r2SCAN+rVV10 run on rhenium ditelluride (space group P-1) finished: E_form = -0.10 eV atom⁻¹
HSE run on BiKO2 (space group C2/c) finished: calculated lowest direct bandgap = 2.72 eV
phonons at Γ and the response to a field (r2SCAN+rVV10) run on MoTeSe (space group P-3m1) finished: static dielectric constant ε_s (AMSET input) = 15.2, ħω_po = 29 meV
r2SCAN with the gap of G0W0 from r2SCAN, with independent particles run on O6RhY3 (space group R-3), gap: G0W0, wavelength: 193, period: 100, width: 30, height: 150 finished: 193 nm refractive index (RI) of the film = 2.79, film extinction coefficient at 193 nm = 0.99